Computed values

We ran r²SCAN on a (101) slab of Tl7S5 (space group No. 12) and found that its surface energy per unit area is 0.10 J m⁻². We ran r²SCAN+rVV10 on a (001) slab of SrSn3Se4 (space group No. 6) and found that its surface energy per unit area is 0.50 J m⁻². When a (0001) slab of IrZn (space group No. 187) is calculated with r²SCAN, the surface energy per unit area is 1.92 J m⁻². When the (10-17) surface of Hf8C4N (space group R-3m) is calculated with r²SCAN, the surface energy per unit area is 2.23 J m⁻². We ran r²SCAN+rVV10 on a (100) slab of Mg2ZnSe2S (space group No. 36) and found that its surface energy per unit area is 0.60 J m⁻². When a (10-12) slab of NdGa3 (space group No. 194) is calculated with r²SCAN, the surface energy per unit area is 1.13 J m⁻². We ran r²SCAN+rVV10 on a (100) slab of Cu2CdSnTe2Se2 (space group No. 5) (remark: may be polar) and found that its surface energy per unit area is 0.75 J m⁻². We ran r²SCAN on a (001) slab of orthorhombic KClO4 and found that its surface energy per unit area is 0.15 J m⁻². When a (10-2) slab of Bi3SbS6 (space group No. 11) is calculated with r²SCAN, the surface energy per unit area is 0.17 J m⁻². When a (021) slab of Zr2Ni7 (space group No. 12) (non-spin-polarized) is calculated with r²SCAN, the surface energy per unit area is 2.46 J m⁻². We ran r²SCAN on a (112) slab of Nb3B4 (space group No. 71) and found that its surface energy per unit area is 2.78 J m⁻². We ran r²SCAN+rVV10 on a (0001) slab of Zr2B (space group No. 166) and found that its surface energy per unit area is 1.96 J m⁻². We ran r²SCAN on the (20-23) surface of ZrAuAl (space group P63mc) and found that its surface energy per unit area is 1.84 J m⁻². We ran r²SCAN+rVV10 on a (11-23) slab of CuSiAsTe (space group No. 160) (remark: perhaps lowered by a distortion) and found that its surface energy per unit area is 0.51 J m⁻². When the (103) surface of Y2Pt4AlSi3 (space group P-4m2) is calculated with r²SCAN, the surface energy per unit area is 1.48 J m⁻². When a (012) slab of CaMnO3 (space group No. 62) is calculated with r²SCAN+U, the surface energy per unit area is 1.62 J m⁻². We ran PBEsol on the (112) surface of TiPd2 (space group I4/mmm) and found that its surface energy per unit area is 1.86 J m⁻². When a (110) slab of HfTa2C (space group No. 65) is calculated with r²SCAN+rVV10, the surface energy per unit area is 3.14 J m⁻². We ran LDA on a (031) slab of Cu5Au6 (space group No. 71) and found that its surface energy per unit area is 1.45 J m⁻². We ran r²SCAN on a (11-20) slab of CsBiF6 (space group No. 148) and found that its surface energy per unit area is 0.11 J m⁻². We ran r²SCAN on a (20-21) slab of GaZr3N2 (space group No. 194) and found that its surface energy per unit area is 1.73 J m⁻². When a (30-1) slab of Sc2Zr3N4 (space group No. 12) is calculated with r²SCAN, the surface energy per unit area is 1.58 J m⁻². When a (013) slab of MgSiAsP (space group No. 24) is calculated with r²SCAN, the surface energy per unit area is 0.86 J m⁻². When a (21-30) slab of AuAlS2 (space group No. 194) is calculated with r²SCAN+rVV10, the surface energy per unit area is 0.67 J m⁻².